- AlH(CH3)2* dissociation to Al(CH3)2* and H* on the Al/Sc-terminated Al3Sc(111) surface at a preadsorbed Cl coverage of 8.6 nm⁻², slab area 1.16 × 10⁻¹⁴ cm² per cell: harmonic transition-state theory on r²SCAN+rVV10//rev-vdW-DF2 (remark: the same calculation in rev-vdW-DF2 missed its lab check on clean surfaces' barriers; the saddle has no imaginary mode on a rigid slab; the layer rearranges into a higher form than its reference, and a lower one may exist; any barrier to entering the layer is left out) log10 of the reaction probability per collision from the gas (300 °C, if the layer doesn't block it) 0.0
- amorphous In-Ga-Zn oxide (In:Ga:Zn = 2:3:1), O atom (bonded to 3 In; 2.97 Å from the defect) at an O vacancy holding one H (charge -1; as H on metal; the missing O was bonded to 2 In, 1 Ga and 1 Zn; nearest metals In at 1.7 Å, Zn at 2.2 Å, Ga at 2.3 Å, In at 3.1 Å and Ga at 3.4 Å): LAK on r²SCAN geometries (remark: such values missed their lab check; a learned potential made the glass; it may ionize in a larger cell; metals trap two of the electrons, and in HSE06 such forms are almost never as stable as charge +1) quadrupole coupling C_Q of ¹⁷O 4.29 MHz
- monoclinic ZrO2 in P21/c, No. 14, F–Ge complex (F_O–Ge_Zr), charge 0, spin 1/2, on the O site with 3 Zr at a mean 2.09 Å, about C1 symmetry, nucleus: Zr with 7 O at 2.06 to 2.28 Å, 3.74 Å from the atom with the most spin: HSE06 (remark: this charge is never the stable one; the isotropic part is numerically unsure by about 3 MHz; the isotropic part lacks core polarization) isotropic ⁹¹Zr hyperfine coupling a -3.85 MHz
- (001)-oriented polar orthorhombic Hf0.5Zr0.5O2 (space group Pca2_1) between short-circuited (110)-oriented tungsten electrodes, 8 cation planes thick, ordered alloy, bcc W strained to fit the film, abrupt single-domain model, polarization counted from cubic fluorite, with Hf in place of all the outermost cations at its top interface, at the bottom electrode: PBEsol with a finer k-mesh on r²SCAN+rVV10 geometries (remark: the same calculation in r2SCAN+rVV10 missed its lab check; includes any change in the interface's bonding) change in the electron barrier on polarization switching (pointing away from the electrode minus toward it) -0.48 eV